K$_2$CdSiO$_4$ (P2$_1$, #4)
functional: r2SCAN
volume: 15.6 Å³/atom

Cu overlayer on Ir/Ru(0001) (−0.2% applied strain, 190 °C)
functional: VASP (RPBE)
lowest exchange energy with the second layer: 1.06 eV
CO adsorption energy: -0.622 eV
M-CO stretch of atop CO: 401 cm⁻¹
C-O stretch of atop CO: 2047 cm⁻¹